DFT results

formula & space group & method & theoretical density [g cm⁻³] & formation energy with respect to competing phases [meV/atom] & atomisation energy per atom [eV/atom] \\
\hline
Ba2Sb2Te5 & Pnma & r2SCAN & 5.80 & 29 & 3.26 \\